Computed values

Crystal, Symmetry, Case, Method, Remark, Highest phonon wavenumber at q = 0 (without LO–TO splitting) [cm^-1]
RbLi2SbBr6, R-3, -0.8% biaxial strain in the (0001) plane, vdW-DF-cx, without LO-TO splitting, 318
In4P3Sb, Amm2, -, optPBE-vdW, without LO-TO splitting, 288